First-principles data

hexagonal ruthenium (P6₃/mmc), (11-26) surface, unreconstructed, vicinal to (0001) / r2SCAN+rVV10 on rescaled PBEsol geometries (remark: not checked against measurements; run without spin, though a magnetic state lies lower) / vacuum work function 4.47 eV [measured: Ru (hexagonal close packed, P63/mmc): work function 4.71 eV]
hexagonal vanadium disilicide (P6₂22), (10-12) surface, outer planes as cut: Si2/Si/VSi/V at depths of 0.0/0.4/0.8/1.2 Å / rev-vdW-DF2 (remark: not checked against measurements) / vacuum work function 4.91 eV [measured: VSi2 (P6222): work function 3.2 eV (298 K)]
cubic platinum dialuminide (Fm-3m), (311) surface, outer planes as cut: Al/Al/Pt/Al at depths of 0.0/0.9/1.3/1.8 Å / rev-vdW-DF2 (remark: not checked against measurements) / vacuum work function 4.22 eV
PtSi (Pnma), (201) surface, outer planes as cut: Si/Si/Pt/PtSi at depths of 0.0/0.3/0.6/0.9 Å, axes: 5.7 × 3.6 × 6.0 Å / rev-vdW-DF2 (remark: not checked against measurements) / vacuum work function 4.99 eV [measured: PtSi (Pnma): work function 5.4 eV (300 K)]
TiSi (Pnma), (201) surface, outer planes as cut: TiSi/Ti/Ti/TiSi at depths of 0.0/0.6/0.7/1.3 Å, axes: 6.5 × 3.6 × 5.0 Å / rev-vdW-DF2 (remark: not checked against measurements) / vacuum work function 4.18 eV
Al (Fm-3m), cleavage through a sheet of interstitial H in the (111) plane, 7.26 H per nm² or 1 per 2 primitive cells of the plane, neutral cell, cut between atomic planes 2.30 Å apart, with H on the relaxed surface after cleaving / DFT-r2SCAN / vacuum work function (of the face with H) 3.86 eV
Rh2Si (Pnma), (101) surface, outer planes as cut: Rh/Si/Si/Rh at depths of 0.0/0.2/1.3/1.5 Å, axes: 5.5 × 3.9 × 7.4 Å / rev-vdW-DF2 (remark: not checked against measurements) / vacuum work function 4.75 eV
Cu (Fm-3m), (13 11 -1) surface, unreconstructed, vicinal to (110) / r2SCAN+rVV10 on rescaled PBEsol geometries (remark: not checked against measurements) / vacuum work function 4.44 eV